We ran DFT (r2SCAN) on TiMnRuSb (space group F$\bar{4}$3m) and found that its magnetization M is 0.00 μ_B/atom. When Sr(IO3)2 (space group P-3) is calculated with HSE06+D3, the magnetization M is 0.00 μ_B/atom.